## (110)-oriented zinc-blende cobalt mononitride surface, 4.5 Å film
PW91 results
density of states within about 0.2 eV of the Fermi energy: 0.697 states/eV per atom

## (001)-oriented Ti2MoSi6 surface (C222), 19.4 Å film
LDA results
density of states within about 0.2 eV of the Fermi energy: 0.529 states/eV per atom

## titanium monosilicide (TiSi) (Cmmm), (100) face, 9.0 Å film
PBE results
density of states within about 0.2 eV of the Fermi energy: 0.844 states/eV per atom

## (111)-oriented L12 AlFe3 surface (Pm-3m), 6.2 Å film
LDA results
density of states within about 0.2 eV of the Fermi energy: 1.074 states/eV per atom
maximum local spin moment: 2.477 μ_B